Computed values

HSE06 hybrid DFT predicts that B(C)-Si(C) in 4H-SiC (4H polytype, charge 0, spin 1/2, on the quasi-cubic site of C and the quasi-cubic site of C, about C1 symmetry, nucleus: C with 4 Si at 1.88 to 1.89 Å, 3.11 Å from the atom with the most spin) has an A_iso(¹³C) of 21.4 MHz, a b(¹³C) (where A∥ = a + 2b) of 5.41 MHz, a net spin within the atom's Voronoi cell of 0.052 electrons, a site-projected net spin of s character (PAW sphere) of 0.004 electrons and a local p-channel spin population (PAW-sphere projection) of 0.029 electrons.

PBEsol on HSE06 geometries gives Ge(C)-O(C) in cubic diamond (C) (charge +1, spin 1/2, about Cs symmetry, nucleus: C with 4 C at 1.50 to 1.55 Å, 1.5 Å from the atom with the most spin) an A_iso(¹³C) of -16.2 MHz, a b(¹³C) (where A∥ = a + 2b) of -1.05 MHz and a net spin within the atom's Voronoi cell of 0.001 electrons.